Computed values

* CaHI(001) (P4/nmm) covered by Hf<sub>3</sub>AlN(001) (Cmcm): r2SCAN+rVV10 with HSE06 band edges (remark: this method failed a lab check: a barrier's change between two metals on one substrate) electron barrier 0.49 eV, hole barrier 3.43 eV
* AlAs(111)A (F-43m) deposited on Bi<sub>2</sub>Se<sub>3</sub>(0001) (R-3m): r2SCAN+rVV10 with HSE06 band edges valence offset (film less substrate) -0.73 eV
* PbSe(100) (Fm-3m)/CuPN<sub>2</sub>(101) (I-42d): r2SCAN+rVV10 work of separation 1.21 J/m², shortest distance across 2.25 Å, interface dipole -0.21 eV
* RuSi(100) (P2<sub>1</sub>3) deposited on ZnCO<sub>3</sub>(10-14) (R-3c): r2SCAN+rVV10 with HSE06 band edges valence offset (film less substrate) 3.19 eV, conduction offset (film less substrate) -1.95 eV